Simulation summary

HSE06 gives ZnBa2Sb2 [Ibam, orthorhombic] a magnetization M of 0.00 μB/atom.
r²SCAN+U gives NiCs2O2 [I4/mmm, tetragonal] a magnetization M of 0.00 μB/atom.
r2SCAN predicts that Al4Cu2LaSi [Pmm2, orthorhombic] has a magnetization M of 0.00 μB/atom.
r²SCAN+rVV10 gives PbS2 [R-3m] a magnetization M of 0.00 μB/atom.